First-principles data

compound; space group; system; method; remark; result
RuSF; P3m1; -; PBEsol+DMFT; -; "largest lasting moment of a d shell in the paramagnet 0.283 μB; largest instantaneous moment of a d shell 1.510 μB; mass enhancement of the quasiparticles 1.278"
Mg3Be3Se4Te2; No. 156; on the lattice of Cd3Be3Se4Te2; DFT (r2SCAN); without LO-TO splitting; highest zone-center phonon frequency 522 cm⁻¹
ScAgZn2; F-43m; -; DFT-PBEsol; -; elastic Debye temperature 263.6 K
Li2MgI4; No. 65; on the lattice of Li2CdI4; DFT-PBEsol; -; "lowest optical phonon at the zone centre (negative if imaginary) 49.94 cm⁻¹; mean electronic relative permittivity 4.241; long-wavelength refractive index (mean over directions) 2.059"